Simulation summary

crystal; symmetry; method; remark; result
MgHfO3; R-3; r2SCAN+rVV10; -; magnetization M 0.00 Bohr magnetons per atom
Tl4TeO5; P-1; r2SCAN+rVV10; -; "density 9.42 g/cm3; E_compound − E_competing phases -6 meV per atom; cohesive energy 3.60 eV/atom"
TiVBr4; P2/m; r2SCAN+U+rVV10; the magnetic order is undecided; "maximum local magnetic moment 2.58 Bohr magnetons; magnetic polarization J 0.07 T; energetic preference for ferromagnetism over the lowest-lying alternative ordering -22 meV per magnetic atom"
NaRhS2; R-3m; r2SCANh; -; "computed min. direct gap 2.06 eV; density 4.50 g/cm3"